binary-encounter-Bethe (BEB) theory on G0W0 levels//ωB97X-D3(BJ) gives gaseous ReF3 (name: rhenium trifluoride) (remark: not checked against measurements) a 70 eV total electron ionisation (EI) cross-section of 8.60 Å², a 100 eV total electron ionisation (EI) cross-section of 8.87 Å², a 200 eV total electron ionisation (EI) cross-section of 7.78 Å², a 500 eV total electron ionisation (EI) cross-section of 5.00 Å² and a 1000 eV total electron ionisation (EI) cross-section of 3.15 Å².

binary-encounter-Bethe (BEB) theory on G0W0 levels//ωB97X-D3(BJ) gives gaseous ScH(OiPr)2 (name: hydridodiisopropoxoscandium) (remark: not checked against measurements) a 70 eV total electron ionisation (EI) cross-section of 25.3 Å², a 100 eV total electron ionisation (EI) cross-section of 24.8 Å², a 200 eV total electron ionisation (EI) cross-section of 19.9 Å², a 500 eV total electron ionisation (EI) cross-section of 11.8 Å² and a 1000 eV total electron ionisation (EI) cross-section of 7.17 Å².

binary-encounter-Bethe (BEB) theory on Hartree-Fock orbitals with an ωB97M-V threshold predicts that gaseous BMe2(Me-amd) (name: (N,N'-dimethylacetamidinato)dimethylborane) (remark: not checked against measurements) has a 70 eV total electron ionisation (EI) cross-section of 21.8 Å², a 100 eV total electron ionisation (EI) cross-section of 21.3 Å², a 200 eV total electron ionisation (EI) cross-section of 17.0 Å², a 500 eV total electron ionisation (EI) cross-section of 9.97 Å² and a 1000 eV total electron ionisation (EI) cross-section of 6.04 Å².

binary-encounter-Bethe (BEB) theory on G0W0 levels//ωB97X-D3(BJ) gives gaseous AuH (name: gold monohydride) (remark: not checked against measurements) a 70 eV total electron ionisation (EI) cross-section of 7.23 Å², a 100 eV total electron ionisation (EI) cross-section of 7.07 Å², a 200 eV total electron ionisation (EI) cross-section of 5.76 Å², a 500 eV total electron ionisation (EI) cross-section of 3.48 Å² and a 1000 eV total electron ionisation (EI) cross-section of 2.14 Å².

binary-encounter-Bethe (BEB) theory on Hartree-Fock orbitals with an ωB97M-V threshold gives gaseous Y(vinyl)3 (name: trivinylyttrium) (remark: not checked against measurements) a 70 eV total electron ionisation (EI) cross-section of 19.2 Å², a 100 eV total electron ionisation (EI) cross-section of 18.5 Å², a 200 eV total electron ionisation (EI) cross-section of 14.4 Å², a 500 eV total electron ionisation (EI) cross-section of 8.36 Å² and a 1000 eV total electron ionisation (EI) cross-section of 5.05 Å².

binary-encounter-Bethe (BEB) theory on G0W0 levels//ωB97X-D3(BJ) predicts that gaseous SiMe2(CF3) (name: dimethyl(trifluoromethyl)silicon) (remark: not checked against measurements) has a 70 eV total electron ionisation (EI) cross-section of 13.9 Å², a 100 eV total electron ionisation (EI) cross-section of 14.0 Å², a 200 eV total electron ionisation (EI) cross-section of 11.8 Å², a 500 eV total electron ionisation (EI) cross-section of 7.26 Å² and a 1000 eV total electron ionisation (EI) cross-section of 4.49 Å².

binary-encounter-Bethe (BEB) theory on G0W0 levels//ωB97X-D3(BJ) predicts that gaseous SbH2(NHMe) (name: dihydrido(methylamido)antimony) (remark: not checked against measurements) has a 70 eV total electron ionisation (EI) cross-section of 11.4 Å², a 100 eV total electron ionisation (EI) cross-section of 10.7 Å², a 200 eV total electron ionisation (EI) cross-section of 8.15 Å², a 500 eV total electron ionisation (EI) cross-section of 4.63 Å² and a 1000 eV total electron ionisation (EI) cross-section of 2.76 Å².

binary-encounter-Bethe (BEB) theory on G0W0 levels//ωB97X-D3(BJ) gives gaseous SiCl2(NH3) (name: amminedichlorosilicon) (remark: not checked against measurements) a 70 eV total electron ionisation (EI) cross-section of 14.2 Å², a 100 eV total electron ionisation (EI) cross-section of 13.4 Å², a 200 eV total electron ionisation (EI) cross-section of 10.1 Å², a 500 eV total electron ionisation (EI) cross-section of 5.73 Å² and a 1000 eV total electron ionisation (EI) cross-section of 3.42 Å².